DFT results

Compound  Space group  System  Theory  Remark  Result
3C-carborundum  F-43m, #216  Ta_C  r2SCAN with HSE06 band edges  a charge may not be stable; such peaks were too low in GaN  luminescence band maximum for radiative capture of an electron by the defect with charge +2 0.87 eV
GaAl7N8  Cm  Mo on Al's site, an ordered alloy, on the 4b site with 4 N neighbours at a mean 1.89 Å  r2SCAN with HSE06 band edges  such peaks were too low in GaN  luminescence band maximum for radiative capture of an electron by the defect with charge +2 2.84 eV
ZrO2 (zirconium(IV) oxide)  P4_2/nmc, #137  Mo_Zr  r2SCAN with HSE06 band edges  such peaks were too low in GaN  luminescence band maximum for radiative capture of a hole by the defect with charge +1 1.95 eV
GeSi3  P-4m2, #115  Co_i, ordered phase of the alloy  r2SCAN with HSE06 band edges  a lower state may be missing; such peaks were too low in GaN; this method missed its lab check on levels  luminescence band maximum for radiative capture of a hole by the defect with charge 0 0.70 eV